With DFT-HSE06, we obtain for interstitial H near the interface of HfO2 on In-terminated InP(001) (6.2 Å into the InP from interface 2, the lower cation-terminated (001) face of InP against HfO2, bonded to 1 P at charge +1, bonded to 1 In at charge -1) (remark: one site in one model; a metastable level; its depth differs with its charge; this method missed its lab check; includes rebonding) a vertical CTL from q = 0 to q = -1 with respect to the InP VBM of 1.89 eV, a relaxation energy after the vertical transition from charge 0 to -1 of 0.95 eV, a vertical CTL from q = -1 to q = 0 with respect to the InP VBM of 0.00 eV, a relaxation energy after the vertical transition from charge -1 to 0 of 0.94 eV and a mass-weighted distortion ΔQ (0/-1) of 7.6 amu^½ Å.